{"compound": "triclinic PbGd15O24", "space_group": "P1, #1", "method": "DFT (r2SCAN)", "crystal density [g cm⁻³]": 7.74, "decomposition energy ΔEd (compound minus competing phases) [meV atom⁻¹]": 15, "cohesion energy [eV atom⁻¹]": 6.83}
{"compound": "RaAcS2", "space_group": "R-3m", "method": "DFT (PBEsol)", "crystal density [g cm⁻³]": 7.07, "decomposition energy ΔEd (compound minus competing phases) [meV atom⁻¹]": 12, "electronic DOS g(EF) [per eV per atom]": 0.38}
{"compound": "monoclinic S4O11", "space_group": "P2_1, #4", "method": "DFT (r2SCAN)", "crystal density [g cm⁻³]": 2.18, "decomposition energy ΔEd (compound minus competing phases) [meV atom⁻¹]": 8, "cohesion energy [eV atom⁻¹]": 3.96}
{"compound": "trigonal Sc2VC2", "space_group": "P-3m1, #164", "method": "DFT (r2SCAN)", "crystal density [g cm⁻³]": 4.09, "decomposition energy ΔEd (compound minus competing phases) [meV atom⁻¹]": 86, "cohesion energy [eV atom⁻¹]": 6.15, "electronic DOS g(EF) [per eV per atom]": 0.51}
{"compound": "CaCd2F6", "space_group": "P-3m1", "method": "DFT (r2SCAN)", "crystal density [g cm⁻³]": 5.31, "decomposition energy ΔEd (compound minus competing phases) [meV atom⁻¹]": 1, "cohesion energy [eV atom⁻¹]": 4.11}
{"compound": "monoclinic Ta30N49", "space_group": "Cm, #8", "method": "DFT (r2SCAN)", "crystal density [g cm⁻³]": 9.95, "decomposition energy ΔEd (compound minus competing phases) [meV atom⁻¹]": 25, "cohesion energy [eV atom⁻¹]": 7.24, "electronic DOS g(EF) [per eV per atom]": 0.10}
{"compound": "Na2Ti2O5", "space_group": "Ima2", "method": "DFT (r2SCAN)", "crystal density [g cm⁻³]": 3.41, "decomposition energy ΔEd (compound minus competing phases) [meV atom⁻¹]": 38, "cohesion energy [eV atom⁻¹]": 5.74, "expt.": "Na2Ti2O5 (orthorhombic): density = 3.42 g/cm³"}
{"compound": "monoclinic Cs20Li2Cu8GeNb8MoTe40", "space_group": "C2, #5", "method": "DFT (r2SCAN)", "crystal density [g cm⁻³]": 4.67, "decomposition energy ΔEd (compound minus competing phases) [meV atom⁻¹]": 13, "cohesion energy [eV atom⁻¹]": 3.34}
{"compound": "Mg3W4Se4S4Cl6", "space_group": "P3", "method": "r2SCAN+rVV10", "crystal density [g cm⁻³]": 5.37, "decomposition energy ΔEd (compound minus competing phases) [meV atom⁻¹]": 19, "cohesion energy [eV atom⁻¹]": 4.69}
{"compound": "Pd3Pt3SnSi2", "space_group": "P-6", "method": "DFT (r2SCAN)", "crystal density [g cm⁻³]": 12.97, "decomposition energy ΔEd (compound minus competing phases) [meV atom⁻¹]": 37, "cohesion energy [eV atom⁻¹]": 5.32, "electronic DOS g(EF) [per eV per atom]": 0.17}
{"compound": "Mn3Si5", "space_group": "P-4n2", "method": "DFT (r2SCAN)", "crystal density [g cm⁻³]": 5.34, "decomposition energy ΔEd (compound minus competing phases) [meV atom⁻¹]": 54, "cohesion energy [eV atom⁻¹]": 4.34, "electronic DOS g(EF) [per eV per atom]": 0.38}
{"compound": "rhombohedral NiAl6TiO12", "space_group": "R-3, #148", "method": "DFT (r2SCAN)", "crystal density [g cm⁻³]": 4.30, "decomposition energy ΔEd (compound minus competing phases) [meV atom⁻¹]": 40, "cohesion energy [eV atom⁻¹]": 6.31}
{"compound": "CsCl-type LaTl", "space_group": "Pm-3m", "method": "r2SCAN+rVV10", "crystal density [g cm⁻³]": 9.24, "decomposition energy ΔEd (compound minus competing phases) [meV atom⁻¹]": 6, "cohesion energy [eV atom⁻¹]": 3.84, "electronic DOS g(EF) [per eV per atom]": 0.72}
{"compound": "tetragonal BaZr2GeO", "space_group": "P4/nmm, #129", "method": "DFT (r2SCAN)", "crystal density [g cm⁻³]": 6.50, "decomposition energy ΔEd (compound minus competing phases) [meV atom⁻¹]": 194, "cohesion energy [eV atom⁻¹]": 5.50, "electronic DOS g(EF) [per eV per atom]": 0.63}
{"compound": "triclinic RuP4O11", "space_group": "P-1, #2", "method": "r2SCAN+rVV10", "crystal density [g cm⁻³]": 3.35, "decomposition energy ΔEd (compound minus competing phases) [meV atom⁻¹]": 75, "cohesion energy [eV atom⁻¹]": 5.23}
{"compound": "orthorhombic YAl(BO3)2", "space_group": "Ibam, #72", "method": "DFT (r2SCAN)", "crystal density [g cm⁻³]": 3.59, "decomposition energy ΔEd (compound minus competing phases) [meV atom⁻¹]": 73, "cohesion energy [eV atom⁻¹]": 6.82}
{"compound": "rhombohedral CoMn2Ti3(PO4)6", "space_group": "R3, #146", "method": "r2SCAN+U", "crystal density [g cm⁻³]": 3.29, "decomposition energy ΔEd (compound minus competing phases) [meV atom⁻¹]": 15}
{"compound": "Zr4Pb3C3", "space_group": "R-3m", "method": "DFT (r2SCAN)", "crystal density [g cm⁻³]": 8.78, "decomposition energy ΔEd (compound minus competing phases) [meV atom⁻¹]": 30, "cohesion energy [eV atom⁻¹]": 6.11, "electronic DOS g(EF) [per eV per atom]": 0.32}
{"compound": "triclinic Mg12Be12Al3Si22P47", "space_group": "P1, #1", "system": "spin polarization neglected", "method": "LAK", "crystal density [g cm⁻³]": 2.31}
{"compound": "rhombohedral Sc2Al2Si2C5", "space_group": "R-3m, #166", "method": "DFT (r2SCAN)", "crystal density [g cm⁻³]": 3.47, "decomposition energy ΔEd (compound minus competing phases) [meV atom⁻¹]": 94, "cohesion energy [eV atom⁻¹]": 6.09}
{"compound": "GeSiO4", "space_group": "C2", "method": "DFT (r2SCAN)", "crystal density [g cm⁻³]": 3.50, "decomposition energy ΔEd (compound minus competing phases) [meV atom⁻¹]": 41, "cohesion energy [eV atom⁻¹]": 5.70}
{"compound": "MnCoNiGe", "space_group": "F-43m", "method": "DFT (r2SCAN)", "crystal density [g cm⁻³]": 8.43, "cohesion energy [eV atom⁻¹]": 4.41, "electronic DOS g(EF) [per eV per atom]": 0.25}
{"compound": "Co3Cu5C", "space_group": "P-3m1", "method": "DFT (r2SCAN)", "crystal density [g cm⁻³]": 8.77, "decomposition energy ΔEd (compound minus competing phases) [meV atom⁻¹]": 111, "cohesion energy [eV atom⁻¹]": 4.47, "electronic DOS g(EF) [per eV per atom]": 0.53}
{"compound": "triclinic ScTa3N6", "space_group": "P1, #1", "method": "DFT (r2SCAN)", "crystal density [g cm⁻³]": 8.51, "decomposition energy ΔEd (compound minus competing phases) [meV atom⁻¹]": 87, "cohesion energy [eV atom⁻¹]": 7.00}